WB (C2/c), Pt substituting for W, 1 in 14; HSE06; substitutional energy: 1.82 eV
MgPbBr4 (P2/m), Sb substituting for Pb, 1 in 4; rVV10; substitutional energy: 2.20 eV
rhombohedral KNbO3 (R3m), Cs substituting for K, 1 in 9; HSE06 (remark: doubtful: it includes the strain energy of another functional's geometry); substitutional energy: 1.48 eV
chalcopyrite CuAlS2 (I-42d), V substituting for Cu, 1 in 10; HSE06; substitutional energy: 0.33 eV